## CsHg3Cl7 (space group #12)
r2SCAN+rVV10 results
electron effective mass at 14° from [10−1]: 0.32 m_e
electron effective mass along [010]: 0.64 m_e
electron effective mass at 2° from [101]: 0.89 m_e

## AsPS3 (space group #46)
r2SCAN+rVV10 results
electron effective mass along the a axis: 0.64 m_e
me*[001]: 1.0 m_e
electron effective mass along [010]: 3.6 m_e

## CsK2Ho(PO4)2 (space group #164)
r2SCAN meta-GGA results
effective mass of conduction electrons within the a–b plane: 0.48 m_e
me*[001]: 0.47 m_e

## DyMoO4F (space group P21/c)
r2SCAN meta-GGA results
electron effective mass along the a axis: 2.5 m_e
electron effective mass perpendicular to the ab plane: 2.9 m_e
electron effective mass along [010]: 22 m_e

## C13H9ClN2O2 (space group #4)
r2SCAN+rVV10 results
electron effective mass along [010]: 5.2 m_e
me* at 3° from a: 6.4 m_e
me* at 3° from the ab-plane normal: 24 m_e

## RbAmCl6 (space group #12)
r2SCAN+rVV10 results
electron effective mass along the a axis: 0.73 m_e
electron effective mass perpendicular to the ab plane: 36 m_e

## SbP2O7 (space group #14)
r2SCAN meta-GGA results
electron effective mass along a direction 11° from [001]: 1.5 m_e
me* (11° from a*): 2.6 m_e
electron effective mass along [010]: 3.7 m_e

## MnZrO3 (space group R3c)
r2SCAN+U results
effective mass of conduction electrons within the a–b plane: 3.3 m_e
me*[001]: 5.0 m_e